Simulation summary

crystal, case, method, remark, adsorption energy (negative if bound) [eV]
acetone adsorbed on bare C54-TiSi2(001), "molecular adsorption, coverage 0.64 nm⁻²", rev-vdW-DF2, "not checked against measurements; the thin slab distorts; the surface is metastable, as it has a lower form", -2.07